substitutional zirconium on an nickel site in a-Ni$_{55}$W$_{45}$ (mean over sites) was studied in PBEsol on r2SCAN geometries (remark: not checked against measurements; a learned potential made the glass), where its substitution energy (against bulk Zr and bulk Ni) equals 0.56 eV.